Computed values

With scalar-relativistic Hartree-Fock, we obtain for an isolated system of one neutral cobalt atom and one neutral arsenic atom (lowest electronic state found, spin-unrestricted) (remark: unlike r2SCAN's) a number of spin-up minus spin-down electrons with the atoms 1 Å apart of 4, a number of spin-up minus spin-down electrons with the atoms 1.1 Å apart of 4, a number of spin-up minus spin-down electrons with the atoms 1.2 Å apart of 4, a number of spin-up minus spin-down electrons with the atoms 1.3 Å apart of 4, a number of spin-up minus spin-down electrons with the atoms 1.4 Å apart of 4 and a number of spin-up minus spin-down electrons with the atoms 1.5 Å apart of 4.

Calculations on a substitutional Zn dopant in Ag (silver) (Fm-3m, No. 225) with r²SCAN (remark: the same calculation in PBEsol missed its lab check) yield a one third of the trace of the isotropic elastic dipole tensor, Tr(P)/3 (positive if the defect expands the lattice) of -2.0 eV.

Calculations on a Zn atom (neighbours O at 1.88, 1.89, 1.92 and 2.11 Å; nearest metal Ga at 2.95 Å; 2.75 Å from the defect) at an O vacancy (charge +2; the missing O was bonded to 1 Ga and 3 Zn; nearest metals Zn at 2.0 Å, Zn at 2.5 Å, Zn at 2.7 Å, Ga at 2.8 Å and Ga at 3.1 Å) in amorphous oxide with a metal composition of In:Ga:Zn = 1:3:6 with HSE06 on r2SCAN geometries (remark: such values missed their lab check; a learned potential made the glass; includes a lasting rearrangement of the glass) yield a ⁶⁷Zn NQCC (C_Q) of 25.2 MHz and a η (EFG) of 0.62.

With GGA-PBEsol, we obtain for Cu (copper) (Fm-3m, No. 225) (in tension along [221], other stresses relaxed) a tensile stress (true) at 1% extension of 1.85 GPa, a tensile stress (true) at 2.5% extension of 4.22 GPa, a tensile stress (true) at 5% extension of 6.67 GPa, a tensile stress (true) at 6.2% extension of 7.07 GPa, a tensile stress (true) at 6.7% extension of 7.12 GPa and a tensile stress (true) at 7.5% extension of 7.02 GPa.

With HSE06 on r2SCAN geometries, we obtain for a Ga atom (bonded to 4 O; 3.49 Å from the defect) at interstitial H (charge -1; as H on metal; nearest metals Zn at 1.7 Å, Zn at 1.8 Å, Zn at 1.9 Å, Ga at 3.1 Å and Ga at 3.5 Å) in amorphous gallium zinc oxide with an atomic Ga:Zn ratio of 2:1 (remark: such values missed their lab check; a learned potential made the glass; usually not the lowest form at this charge; includes a lasting rearrangement of the glass) a ⁷¹Ga QCC (C_Q) of 12.8 MHz.

With r²SCAN, we obtain for N segregant at the Ti-terminated Ru(0001)/TiN(111) coincidence interface (one solute atom per 1.01 nm², matched at 16:13 surface cells, rotated by 13.9°, TiN strained by 0.3% and 0.3%) (remark: this method missed its lab check; an idealized interface, with no sites tried inside the TiN; the conductor would break within itself first) a change in ideal work of separation per segregant atom, Rice-Wang thermodynamic model, segregant on the Ru fracture surface (negative if embrittling) of -0.10 eV and a Δ(2γ_int), solute on the Ru fracture surface of -0.02 J/m².

With HSE06 on r2SCAN geometries, we obtain for an O atom (bonded to 3 In at 2.02 to 2.11 Å) in low-density a-InGaZnO4 model with ρ = 4.75 g·cm⁻³ (defect-free, quenched sample 3) (remark: such values missed their lab check; a learned potential made the glass) a C_Q(¹⁷O) of 3.95 MHz.

With r²SCAN, we obtain for antisite B on the N sublattice paired with an interstitial H atom in h-boron nitride (P63/mmc, No. 194) (at the measured lattice, charge +1, Cs symmetry, local vibrational mode: the highest of 2, mainly a stretch of B-H) a fractional contribution of the defect's hydrogen atom to the kinetic energy of the mode of 0.92, a fractional contribution of the defect's boron atom to the kinetic energy of the mode of 0.07 and a polar angle θ of the displacement relative to c (defect H) of 67 °.

With HSE06-D3(BJ)//r2SCAN+rVV10, we obtain for SiHCl3 adsorbed on amorphous SiO2 surface bearing 4.1 OH groups per nm² (1.45 nm² cell) (remark: not checked against measurements; one patch of a glass that a learned potential made; the slab has a lower form) a molecular adsorption energy, E(surface + molecule) − E(surface) − E(molecule) of -0.78 eV.

With r²SCAN, we obtain for CoSi2 (Fm-3m) (fluorite-type structure, in shear on (001) along [100], other stresses relaxed) a shear component of the Cauchy stress at an imposed shear strain of 1.4% of 1.42 GPa, a shear component of the Cauchy stress at an imposed shear strain of 3.5% of 3.45 GPa and a shear component of the Cauchy stress at an imposed shear strain of 7% of 5.99 GPa.

With r2SCAN + Boltzmann transport with a constant relaxation time, we obtain for TaCr2 (Fd-3m, No. 227) (r2SCAN structure) (remark: this method missed its lab check on Hall coefficients for a constant mean free path) a normal Hall coefficient at 295 K (low field, negative for n-type conduction) of 2.52 ×10⁻¹⁰ m³/C.

With RPBE//r2SCAN+rVV10, we obtain for the reaction MoO2(acac)2 → MoO(acac)2* + O* (MoO2(acac)2 = bis(acetylacetonato)dioxomolybdenum) on bare tungsten(110) (1.48 nm² cell) (remark: r2SCAN+rVV10 missed its lab check on barriers; a higher saddle may lie on the way; other bonds change too; the saddle may be that of another motion) a TS energy relative to separated reactants of -2.16 eV and a maximum barrier from a local minimum on the reaction path of 0.10 eV.

Calculations on interstitial Cu in α-Al2O3 (R-3c) with r²SCAN (remark: the spin is unsure; a lower state may be missing) yield an unpaired electron count at charge +3 of 2, an unpaired electron count at charge +2 of 1, an unpaired electron count at charge +1 of 0.0, an unpaired electron count at charge 0 of 1 and an unpaired electron count at charge -1 of 0.0.

With PBE0-D3(BJ)/SMD//B3LYP-D4, we obtain for the aqueous SiH(SiH3)(OH)-SiH3 + H2O reaction assisted by H3PO4 (Si–Si cleavage in a cluster model of silicon) (3 further explicit waters, etchant at 1 mol/L, associative path) (remark: this method missed its lab check) a Gibbs energy change ΔG for forming the prereaction complex from the separated reactants at 25 °C of 7.5 kJ mol⁻¹, a G_rel of the Si–O bond-forming, H-transfer transition state TS1 (25 °C, zero at separated reactants) of 84.4 kJ mol⁻¹, a free energy ΔG of the reaction intermediate referenced to infinitely separated reactants (adduct, 25 °C) of 84.2 kJ mol⁻¹, a second transition-state free energy at 25 °C for silicon–silicon bond cleavage with 2 hydrogen transfers, referenced to infinitely separated reactants of 102.7 kJ mol⁻¹ and a ΔG of the product complex vs. separated reactants (25 °C) of -52.5 kJ mol⁻¹.

With spin-polarized r2SCAN+rVV10 on geometries relaxed without spin, we obtain for a SrIrO3/t-BaTiO3 (P4mm)/SrIrO3 (001) junction with SrO-terminated electrodes at zero bias (short circuit) (17 cation planes thick, ending in TiO2, cubic perovskite SrIrO3 strained to fit the film, abrupt single-domain model) (remark: the same calculation in r2SCAN+rVV10 missed its lab check; includes any change in the interface's bonding) a ΔφBn on switching P from pointing toward the electrode to pointing away from it of 0.64 eV.

Calculations on an ordered monolayer of the carboxylic acid C3H6O2 (R-COOH → RCOO* + H*, R = ethyl, H* on a surface anion) on clean anatase TiO2(101) surface with optB88-vdW on rev-vdW-DF2 geometries (remark: this kind of calculation missed its lab check; at one density or more, protons moved, so the layer isn't quite the equation's product) yield a grafting density σ with minimum energy per molecule (σ = 2.58, 3.45 or 5.17) of 3.45 molecules/nm².

Calculations on manganese at the Σ7 (21-30)[0001] symmetric tilt grain boundary in hcp ruthenium (one solute atom per 0.61 nm²) with r²SCAN (remark: not checked against measurements; the host has moments that may be an artifact) yield an E_seg^FS (substitutional site in bulk Ru → most stable site on either fracture surface, negative = bound) of -1.18 eV.

With B3LYP-D4/C-PCM, we obtain for H3PO4-mediated Si–N bond hydrolysis in Si(CH3)2(NH2)–NHSiH3 (SiCN cluster model) in water (3 further explicit waters, etchant at 1 mol/L, associative path) (remark: this method missed its lab check; ωB97M-V's Si-N barriers are far below those from measured etch rates) a ΔG at 25 °C from the lower to the upper of the two points defining the ωB97M-V barrier of 50.1 kJ mol⁻¹.

Calculations on gaseous ScBr3 (name: scandium tribromide) with binary-encounter-Bethe (BEB) theory on Hartree-Fock orbitals with an ωB97M-V threshold (remark: not checked against measurements; Hartree-Fock's electronic state may differ from DFT's) yield a rate coefficient for ionization by electron impact (Maxwell–Boltzmann distribution, k_BT_e = 2 eV) of 3.6e-16 m³/s, a rate coefficient for ionization by electron impact (Maxwell–Boltzmann distribution, k_BT_e = 3 eV) of 3.4e-15 m³/s, a rate coefficient for ionization by electron impact (Maxwell–Boltzmann distribution, k_BT_e = 5 eV) of 2.3e-14 m³/s and a rate coefficient for ionization by electron impact (Maxwell–Boltzmann distribution, k_BT_e = 10 eV) of 1.2e-13 m³/s.

With r²SCAN, we obtain for an H atom (neighbours In at 1.89 Å (which has 5 O), In at 1.93 Å (5 O), In at 2.31 Å (5 O); nearest O at 2.53 and 2.57 Å) at an O vacancy holding one H (charge +1; as H on metal; the missing O was bonded to 3 In and 1 Zn; nearest metals Zn at 1.6 Å, In at 2.1 Å, In at 2.6 Å, Zn at 3.0 Å and In at 3.0 Å) in amorphous In-Ga-Zn oxide (In:Ga:Zn = 5:1:3) (remark: such values missed their lab check, which had only other elements; a learned potential made the glass) a ²H QCC (C_Q) of 0.038 MHz and a η (EFG) of 0.51.

With a mean-field microkinetic model on r2SCAN+rVV10//rev-vdW-DF2 (worse than guessing on published processes), we obtain for AB-type thermal ALD of IrSi (A = Ir(CH2CHCH2)(CO)3, B = SiH4) on Si-terminated IrSi(011) (cell axes b < a < c) (doses: 10 Pa for 2 s then 100 Pa for 10 s, with 5 s purges) (remark: this model missed its lab check; growth from the precursor alone may be false; the model has no sink for the precursor's carbon, so any that stays limits growth; no growth of IrSi, with solid SiC favoured; that may be false, as this functional puts deposition too far uphill; not yet steady) a net Ir gain per ALD cycle at a substrate temperature of 200 °C of 0.00 atoms/nm² and a net Si gain per ALD cycle at a substrate temperature of 200 °C of 0.00 atoms/nm².

Calculations on FE Hf0.5Zr0.5O2(001) (Pca2_1) between Co-terminated CoSi2(001) plates with no voltage across them (8 cation planes thick, ordered alloy, fluorite-type CoSi2 strained to fit the film, abrupt single-domain model, polarization counted from cubic fluorite, polarized from bottom to top, with one O moved from the film's outermost layer into the electrode at the top interface, one per 53 Å², neutral cell, planes counted from the interface that the polarization points away from) with r2SCAN+rVV10 (remark: not checked against measurements; the electrode is strained by up to 5.1%) yield an average Bader charge of the cations in cation plane 7 of 2.66 e and an average Bader charge of the cations in cation plane 8 of 2.31 e.

With rev-vdW-DF2, we obtain for Ir(cyclo[CCHCHCHCH])(cod) adsorbed on Ir(111) (cod: 1,5-cyclooctadiene) a shortest adsorbate-surface Ir-Ir bond length of 2.55 angstrom, a shortest adsorbate-to-substrate C–Ir bond distance of 2.12 angstrom, a longest Ir-C bond length in the adsorbate of 2.24 angstrom and a maximum C-C bond length within the adsorbate of 1.54 angstrom.

With PBEsol + Landauer transport, we obtain for W in the core of the Σ5 (001) CSL twist boundary in bcc Mo (substituting for Mo, 2.01 solute atoms per nm²) (remark: the same calculation in r2SCAN missed its lab check on pure metals' clean boundaries; the solute hardly binds there; the solute's site lies off the boundary plane; may not be converged) a change in specific resistance relative to the clean grain boundary of 0.020 fΩ m², a RA of 1.09 fΩ m², a mean electron reflection probability of 58.0 % and a Landauer–Büttiker conductance per unit area of 0.5342 ×10¹⁵ S/m².

With r²SCAN, we obtain for the 6 Ga atoms in amorphous In-Ga-Zn oxide (In:Ga:Zn = 5:1:6) (defect-free, quenched sample 4) (remark: not checked against measurements; a learned potential made the glass) a mean initial-state Ga 1s BE shift of the 5 atoms with 4 O nearest neighbors (vs. the overall Ga mean) of 0.04 eV.

Calculations on tetragonal (P42/nmc) HfO2 with Al on 12.5% of the cation sites and compensating vacancies on 3.12% of the O sites (clamped to the polar phase's (111) plane at 0% biaxial strain, in its own lowest orientation, one quasi-random Hf28Al4O62 cell) with r²SCAN (remark: the same calculation in r2SCAN+rVV10 missed its lab check; the tetragonal cell is distorted, and is tetragonal only on average) yield a mean strain-clamped static permittivity, electronic plus ionic of 23.9, a static permittivity normal to the film at fixed strain, with its fourfold axis at about 55° to the film's normal of 24.0, an ε_min^S (static, smallest principal value) of 18.5, an intermediate principal value of the clamped static dielectric tensor of 24.6 and an ε_max^S (static, largest principal value) of 28.6.

Calculations on an ordered monolayer of the phosphonic acid C12H27O3P (R-PO(OH)2 → RPO3H* + ½ H2, R = dodecyl) on adsorbate-free TiN(100) (3.74 molecules per nm², 1 per cell) with rev-vdW-DF2 (remark: this kind of calculation missed its lab check; such changes were mostly too negative) yield a work function shift relative to the uncoated surface of 0.46 eV.

Calculations on SiI2CH2CHCH2 on Ni-terminated δ-Ni2Si(100), axes b < a < c with optB88-vdW//rev-vdW-DF2 (remark: the same calculation in rev-vdW-DF2 missed its lab check) yield an E_f (vs. CH4(g), SiH4(g), HI(g), H2(g)) of -1.85 eV.

With HSE06, we obtain for a Si dangling bond (backed by three Si, a model of the Pb1 centre) near the interface of nitrided SiO2 on Si(001) (0.6 Å into the Si from interface 2) (remark: one site in one model) a total spin magnetic moment (q = 0) of 1 Bohr magnetons, a distance from the Si atom to its nearest bonded neighbour, Si, charge state 0 of 2.314 angstrom, an IAO charge of the Si atom, charge state 0 of -0.10 e and a largest Hirshfeld-projected spin on any one atom, an Si atom, charge state 0 of 0.61 Bohr magnetons.

With r2SCAN+rVV10//rev-vdW-DF2, we obtain for the elementary step SiIN(C(CH3)(NCH3))(CH3)* → SiI* + Me-amd* over Si-terminated RhSi(011) (structure type MnP, b < a < c setting) (Me-amd: N,N'-dimethylacetamidinate) (remark: not checked against measurements) a reaction energy at infinite separation of the adsorbed species of 0.50 eV.

With HSE06, we obtain for Na3Cu4S4 (Pbam, No. 55) (r2SCAN structure, axes c < a < b) a Sharvin conductance per unit area through the (001) plane of 0.306 ×10¹⁵ S/m², a Sharvin conductance per unit area through the (100) plane of 0.0170 ×10¹⁵ S/m², a Sharvin conductance per unit area through the (010) plane of 0.0116 ×10¹⁵ S/m², a Sharvin conductance per unit area through the (110) plane of 0.0162 ×10¹⁵ S/m², a Sharvin conductance per unit area through the (101) plane of 0.273 ×10¹⁵ S/m² and a Sharvin conductance per unit area through the (011) plane of 0.297 ×10¹⁵ S/m².

With r2SCAN+rVV10, we obtain for Br2 on 1 ML H-capped Si(111) (one H atop each top Si) (coverage 0.87 per nm², intact) (remark: at best metastable, as a reacted form is lower in r2SCAN+rVV10) a q_ads (Bader, net) of -0.13 e and an E_vac(after adsorption) − E_vac(before adsorption) of 0.41 eV.